Calculated properties

Formula; Symmetry; System; Method; Remark; Result
monoclinic zirconium oxide; -; hydrogen–hafnium defect pair (H_i–Hf_Zr), charge -1, atom: O with 1 Hf at 2.09 Å and 3 Zr at 2.14 to 2.32 Å, 2.1 Å from the defect; PBEsol ΔSCF on r2SCAN geometries; such values missed their lab check; "core-level O 1s binding-energy shift (relative to the same site in the perfect crystal) -0.45 eV; core-level O 1s binding-energy shift (relative to the mean over O's sites in the perfect crystal) -0.23 eV"
hydroxyl-covered hexagonal La2O3(0001) bearing 10.0 OH groups per square nanometer; -; "surface O atom (bonded to 2 H and 2 La; donating an H bond to O; 0.2 Å below the adsorbate-free surface's top heavy atom) beside reacted Cl2 (split into 2 × Cl (on La)), 0.83 nm⁻² coverage"; r2SCAN ΔSCF on r2SCAN+rVV10 geometries; "its lab check passed, but had no case like this; one of several forms of this termination; the surface is metastable, as it has a lower form; the substrate's O line converged slowly; other products may be lower; a little less sure, as it converged slowly"; "core-level O 1s binding-energy shift (relative to the substrate's own line) 4.88 eV; final-state (screening) part of the O 1s shift (relative to the substrate's own line) 2.10 eV"
OH-terminated amorphous SiO2 (4.1 OH nm⁻²); -; "O atom (in C8H20HfO4; bonded to C and Hf; one of 3 alike) of reacted Hf(OEt)4 (split into C6H15HfO3 (on O) and C2H5O (on Si)), 0.34 nm⁻² coverage"; HSE06 ΔSCF on r2SCAN+rVV10 geometries; "not checked against measurements; one small patch, and a learned potential made the glass; the surface is metastable, as it has a lower form; other products may be lower"; core-level O 1s binding-energy shift (relative to O bonded to C and Hf in gaseous Hf(OEt)4, a mean over 4 such atoms) -0.36 eV
bilayer of a-Al2O3 on top of a-SiO2; -; "O atom (bonded to 1 Si at 1.63 Å and 1 Al at 1.69 Å with an angle of 124°; 4.7 Å from the defect's centre; 0.8 Å into the amorphous SiO2 from the interface) at interstitial H (charge -1; 2.2 Å into the amorphous Al2O3 from the interface) in a stack"; r2SCAN ΔSCF on HSE06 geometries; "atoms' shifts narrowly missed their lab check; one small model of the interface; includes a wider rearrangement of the stack; includes this model's interface dipole"; core-level O 1s binding-energy shift (relative to the mean line inside the amorphous Al2O3 without the defect) -0.34 eV
hafnium zirconate (HfZrO4); Pc, No. 7; titanium–scandium defect pair (TiHf–ScHf), polar orthorhombic phase, Hf and Zr in alternate (001) planes, charge -1, atom: O with 1 Ti at 1.83 Å, 1 Zr at 2.23 Å and 1 Sc at 2.27 Å, 1.8 Å from the defect; r2SCAN ΔSCF; such values missed their lab check; "core-level O 1s binding-energy shift (relative to the same site in the perfect crystal) -0.21 eV; core-level O 1s binding-energy shift (relative to the mean over O's sites in the perfect crystal) -0.43 eV; initial-state part of the O 1s shift (relative to the same site in the perfect crystal) 0.17 eV; final-state (screening) part of the O 1s shift (relative to the same site in the perfect crystal) -0.38 eV"
bilayer of a-SiO2 on top of a-InGaZnO4; -; "O atom (bonded to 1 Zn at 1.96 Å and 2 In at 2.09 to 2.11 Å; 1.5 Å from the defect's centre; 2.3 Å into the amorphous InGaZnO4 from the interface) at a Ga vacancy with added H (charge -2; 3.0 Å into the amorphous InGaZnO4 from the interface) in a stack"; PBEsol ΔSCF on HSE06 geometries; "atoms' shifts narrowly missed their lab check; one small model of the interface; includes a wider rearrangement of the stack"; "core-level O 1s binding-energy shift (relative to the mean line inside the amorphous InGaZnO4 without the defect) -0.36 eV; initial-state part of the O 1s shift (relative to the mean line inside the amorphous InGaZnO4 without the defect) -0.51 eV; final-state (screening) part of the O 1s shift (relative to the mean line inside the amorphous InGaZnO4 without the defect) 0.15 eV"
bilayer of a-HfO2 on top of a-In2O3; -; "O atom (bonded to 1 H at 1.02 Å and 3 In at 2.17 to 2.26 Å; bonded to the added H; 3.4 Å into the amorphous In2O3 from the interface) at an O vacancy with added 2 H (charge +4; 5.2 Å into the amorphous In2O3 from the interface) in a stack"; r2SCAN ΔSCF on HSE06 geometries; "atoms' shifts narrowly missed their lab check; one small model of the interface; includes a wider rearrangement of the stack; an unsure alignment; the passivant doesn't stay bonded at the defect"; core-level O 1s binding-energy shift (relative to the mean line inside the amorphous In2O3 without the defect) 1.36 eV
adsorbate-free β-Si3N4(0001); -; "O atom (bonded to C; O-C 1.13 Å) of intact adsorbed Mo(CO)6, 0.67 nm⁻² coverage"; r2SCAN ΔSCF on r2SCAN+rVV10 geometries; "not checked against measurements; the surface is metastable, as it has a lower form; at best metastable, as a reacted form is lower; less sure, as electrons probably drifted into a level that the hole pulls down"; "core-level O 1s binding-energy shift (relative to O bonded to C in gaseous hexacarbonylmolybdenum) 0.02 eV; final-state (screening) part of the O 1s shift (relative to O bonded to C in gaseous hexacarbonylmolybdenum) -0.88 eV"
amorphous In-Ga-Zn-O (In:Ga:Zn = 1:3:6); -; "O atom (neighbours Zn at 1.93 Å (which has 4 O), Zn at 1.97 Å (4 O), Zn at 1.98 Å (3 O), Zn at 2.01 Å (3 O); 1.94 Å from the defect) at an O vacancy with one H 4.2 Å away (charge -1; as H on metal; the missing O was bonded to 1 Ga and 3 Zn; the metals nearest to the vacant site are Zn at 1.4 Å, Zn at 1.4 Å, Zn at 1.6 Å, Zn at 3.4 Å and Zn at 3.4 Å)"; r2SCAN ΔSCF; "not checked against measurements; a learned potential made the glass; metals trap two of the electrons, and in HSE06 such forms are almost never as stable as charge +1; without the cell's charged background, about 0.2 eV higher per unit of positive charge"; core-level O 1s binding-energy shift (relative to its element's mean in the defect-free film) -1.07 eV
clean Mo(110) surface; -; "O atom (in C11H10Co2O5; bonded to C) of the adsorbed product of the step CCTBA → CO* + C11H10Co2O5* (CCTBA dissociates at its Co-C bond), 0.89 nm⁻² coverage"; PBEsol ΔSCF on r2SCAN+rVV10 geometries; "not checked against measurements; the product may have lower forms; a charge-transfer final state, so the main line may lie higher"; core-level O 1s binding-energy shift (relative to O bonded to C in gaseous CCTBA, after adding the adsorbate-free surface's work function) -2.07 eV
amorphous In-Ga-Zn-O (In:Ga:Zn = 3:1:1); -; "O atom (neighbours Ga at 1.88 Å (which has 4 O), Zn at 2.14 Å (4 O), In at 2.14 Å (5 O), In at 2.18 Å (6 O); 2.6 Å from the defect) at an O vacancy (charge 0; the missing O was bonded to 2 In and 2 Zn; nearest metals Zn at 1.4 Å, Zn at 1.5 Å, In at 2.4 Å, In at 2.6 Å and Zn at 3.6 Å)"; LAK ΔSCF on r2SCAN geometries; "not checked against measurements; a learned potential made the glass"; core-level O 1s binding-energy shift (relative to its element's mean in the defect-free film) 0.47 eV
amorphous oxide of In and Ga in the atomic ratio 1:5; -; "O atom (neighbours Ga at 1.82 Å (which has 4 O), Ga at 1.86 Å (5 O), Ga at 2.10 Å (5 O); 2.21 Å from the defect) at an O vacancy (charge +2; the missing O was bonded to 3 Ga; nearest metals Ga at 2.0 Å, Ga at 2.0 Å, Ga at 2.3 Å, Ga at 2.8 Å and Ga at 3.0 Å)"; r2SCAN ΔSCF; "not checked against measurements; a learned potential made the glass; without the cell's charged background, about 0.2 eV higher per unit of positive charge"; core-level O 1s binding-energy shift (relative to its element's mean in the defect-free film) 0.47 eV
O(2×2)/Ru(0001) surface with hcp-site O at 1/4 ML coverage; -; "O atom (in C13H17HfO; bonded to C and Hf) of reacted Hf(MeCp)2Me(OMe) (split into C13H17HfO (on O) and CH3 (on Ru)), 0.57 nm⁻² coverage"; r2SCAN ΔSCF on r2SCAN+rVV10 geometries; "not checked against measurements; other products may be lower"; "core-level O 1s binding-energy shift (relative to O bonded to C and Hf in gaseous Hf(MeCp)2Me(OMe), after adding the adsorbate-free surface's work function) -0.28 eV; initial-state part of the O 1s shift (relative to O bonded to C and Hf in gaseous Hf(MeCp)2Me(OMe), after adding the adsorbate-free surface's work function) 1.53 eV; final-state (screening) part of the O 1s shift (relative to O bonded to C and Hf in gaseous Hf(MeCp)2Me(OMe), after adding the adsorbate-free surface's work function) -1.81 eV"
amorphous oxide of In and Ga in the atomic ratio 3:1; -; "O atom (neighbours Ga at 1.88 Å (which has 4 O), In at 2.09 Å (5 O), In at 2.15 Å (5 O); 2.45 Å from the defect) at an O vacancy holding one H (charge +1; as H on metal; the missing O was bonded to 3 In and 1 Ga; nearest metals Ga at 1.8 Å, In at 2.2 Å, In at 2.3 Å, In at 2.8 Å and Ga at 3.4 Å)"; LAK ΔSCF on r2SCAN geometries; "not checked against measurements; a learned potential made the glass; without the cell's charged background, about 0.2 eV higher per unit of positive charge"; core-level O 1s binding-energy shift (relative to its element's mean in the defect-free film) 0.60 eV
amorphous In-Ga-Zn-O (In:Ga:Zn = 2:3:1); -; "O atom (neighbours Ga at 1.85 Å (which has 5 O), Ga at 1.89 Å (5 O), Zn at 2.18 Å (4 O); 2.87 Å from the defect) at an O vacancy holding one H (charge -1; as H on metal; the missing O was bonded to 1 In, 1 Ga and 1 Zn; nearest metals In at 1.8 Å, Zn at 2.1 Å, Ga at 2.3 Å, In at 3.2 Å and In at 3.3 Å)"; HSE06 ΔSCF on r2SCAN geometries; "not checked against measurements; a learned potential made the glass; it may ionize in a larger cell; metals trap two of the electrons, and in HSE06 such forms are almost never as stable as charge +1; includes a lasting rearrangement of the glass; without the cell's charged background, about 0.2 eV higher per unit of positive charge"; core-level O 1s binding-energy shift (relative to its element's mean in the defect-free film) -0.32 eV
monoclinic HfO2(010) film with W(110) top and bottom electrodes and 5.6 × 10¹⁴ cm⁻² of extra oxygen; -; "O atom (bonded to 3 Hf at 2.04 to 2.09 Å; 3.0 Å from the defect's centre; 4.4 Å into the monoclinic HfO2(010) from the electrode's outer plane) at Si on Hf's site (2.0 Å into the monoclinic HfO2(010) from the electrode's outer plane) in a stack"; PBEsol ΔSCF on r2SCAN geometries; "atoms' shifts narrowly missed their lab check; one small model of the interface; includes a wider rearrangement of the stack"; "core-level O 1s binding-energy shift (relative to the same atom without the defect) -0.65 eV; initial-state part of the O 1s shift (relative to the same atom without the defect) -0.70 eV; final-state (screening) part of the O 1s shift (relative to the same atom without the defect) 0.05 eV"